Calculated properties

trigonal Y₃AsTe₂ [P-3m1], neutral Te-site vacancy (V_Te), 54-atom cell, from the pure elements by SevenNet-l3i5 (machine-learned potential) -> E_form 3.20 eV